TiGeN$_2$O (space group No. 9) by r2SCAN+D3(BJ) (remark: doubtful: it includes the strain energy of another functional's geometry) -> excess enthalpy over a mechanical mixture of Cmc21 Ge$_2$N$_2$O and Cmc21 Ti$_2$N$_2$O 34.49 meV atom⁻¹
TiGe$_3$N$_4$O$_2$ (space group No. 1) by r2SCAN+D3(BJ) (remark: doubtful: it includes the strain energy of another functional's geometry) -> excess enthalpy over a mechanical mixture of Cmc21 Ge$_2$N$_2$O and Cmc21 Ti$_2$N$_2$O 27.27 meV atom⁻¹